MgNb2N2 (space group P-3m1, no. 164) by vdW-DF-cx → net magnetic moment 0.00 μB/atom
LiCuS (space group P63/mmc, no. 194) by r²SCAN → net magnetic moment 0.00 μB/atom
KY2NiC5 (space group Pmn21, no. 31) by r²SCAN → net magnetic moment 0.00 μB/atom
Tl2Ga4O9 (space group P63/mcm, no. 193) by r2SCAN+rVV10 → net magnetic moment 0.00 μB/atom
Sr2CdSiF2 (space group P63/mmc, no. 194) by r²SCAN → net magnetic moment 0.00 μB/atom
Y2O3 (space group R-3c) by r²SCAN → net magnetic moment 0.00 μB/atom
Ba4N2Br (space group R-3m) by r2SCAN+rVV10 → net magnetic moment 0.00 μB/atom
Ti4Cu2O (space group Fd-3m, no. 227) by r²SCAN (remark: the magnetic order is undecided) → net magnetic moment 0.32 μB/atom
LiTa6C6F2 (space group P-4m2) by r²SCAN → net magnetic moment 0.00 μB/atom
Ta5Ni4P4 (space group I4/m, no. 87) by r²SCAN → net magnetic moment 0.00 μB/atom
Zn4TeS3 (space group I-42m) by r²SCAN → net magnetic moment 0.00 μB/atom
Sc3GaO (space group Pm-3m, no. 221) by r²SCAN → net magnetic moment 0.00 μB/atom